## Ti3Ga (Pmmn, no. 59), (100)-oriented surface, 4.6 Å thick layer
hybrid DFT (HSE06) results
theoretical band-gap energy: 0.00 eV

## Ta4IrCo (P4/mcc, no. 124), neutral Co_Ir defect, 24 atoms per supercell
N12 results
electronic density of states near the Fermi level (within about 0.4 eV): 0.924 states/eV per atom

## Sc6GeTe2S3 (C2)
DFT (PBEsol) results
bulk modulus B_0: 85 GPa

## CoNiCu3Al5 (P4mm, no. 99)
HSEsol results
electronic density of states near the Fermi level (within about 0.2 eV): 0.146 states/eV per atom
spin polarization near E_F: 9.82 %
maximum spin magnetic moment on a single atom: 1.112 μ_B